r²SCAN+rVV10 gives a Sb atom (in C5H14OSbSiTe; bonded to O and Te, and to O of the surface) of the adsorbed product of the step O-Sb(OEt)2* + Te(SiMe3)2 → O-Sb(OEt)(Te(SiMe3))* + SiMe3(OEt) (earlier: Sb(OEt)3 binds at O-H and loses OEt as EtOH) on α-cristobalite SiO2(101) with 4.9 single silanols per nm² (coverage 0.61 per nm²) (remark: the product may have lower forms) a d_Sb-O of 1.98 Å, a d_Sb-Te of 2.76 Å, a length of the Sb-O bond to the substrate of 1.95 Å and a height above the topmost non-hydrogen atom of the adsorbate-free surface of 1.5 Å.